Simulation summary

[r²SCAN+SOC] Zr₃Ti₄NiSi₈ in Pm, #6, neutral vacant Zr site (VZr) (site 2 of 3), cell size N_atoms = 32: DOS within ~0.4 eV of EF = 0.474 states/eV per atom
[PBEsol] Ba₃In₂As₄ in C2/m, #12, Cd dopant on an In site (CdIn), 1/6 substitution: DOS within ~0.4 eV of EF = 0.304 states/eV per atom
[PBEsol] Sc₂MoAl₃ in R3̄m, #166: DOS within ~0.4 eV of EF = 0.746 states/eV per atom
[optPBE-vdW] Sr₃Ta₂O₇ in I4/mmm, #139, neutral interstitial B atom (Bᵢ), cell size N_atoms = 24: DOS within ~0.4 eV of EF = 0.123 states/eV per atom
[vdW-DF2] MgTiZn₆ in P4/mmm, #123, Cd dopant on a Mg site (CdMg), 1/4 substitution: DOS within ~0.4 eV of EF = 0.519 states/eV per atom
[HSE06] Pd₃Ni₃Ge₂Si in P31m, #157, neutral interstitial N atom (Nᵢ), cell size N_atoms = 27: DOS within ~0.4 eV of EF = 0.228 states/eV per atom
[WC] In₃Au₂Sb₅ in C2/m, #12: DOS within ~0.4 eV of EF = 0.532 states/eV per atom
[r²SCAN+SOC] Ta₃NbTi₂C₆ in P3m1, #156: DOS within ~0.4 eV of EF = 0.316 states/eV per atom
[LDA] C40 NbGe₂, neutral Ge antisite on the Nb site (GeNb), cell size N_atoms = 27: DOS within ~0.4 eV of EF = 0.374 states/eV per atom
[HSE06] Hf2NbSb in P4/mmm, Zr substituting for Nb, 1 in 8: DOS within ~0.4 eV of EF = 0.508 states/eV per atom
[HSE06] AuAg₃ in I4/mmm, #139, neutral vacant Ag site (VAg) (site 1 of 2), cell size N_atoms = 32: DOS within ~0.4 eV of EF = 0.233 states/eV per atom
[rMGGAC] Nb₆FeAs₂ in P31m, #157, neutral vacant Nb site (VNb) (12-fold site), cell size N_atoms = 27: DOS within ~0.4 eV of EF = 0.611 states/eV per atom
[r²SCAN+D3(BJ)] Pd₇PtGe₄Si₄ in Fmm2, #42, intermediate pair configuration: DOS within ~0.4 eV of EF = 0.247 states/eV per atom
[PBEsol] FeGa in R3̄m, #166, Cu dopant on a Fe site (CuFe) (site 1 of 3), 1/13 substitution: DOS within ~0.4 eV of EF = 0.748 states/eV per atom, spin polarization near the Fermi level = -37.81 %, M_tot per cell = 21.87 μB, maximum local spin moment = 2.108 μB
[HSE06] Nb₃GaC₂ in P6₃/mmc, #194, Zr dopant on a Nb site (ZrNb) (3-fold site), 1/24 substitution: DOS within ~0.4 eV of EF = 0.235 states/eV per atom
[BEEF-vdW] Sc₅TiAs₆ in C2/m, #12: DOS within ~0.4 eV of EF = 0.325 states/eV per atom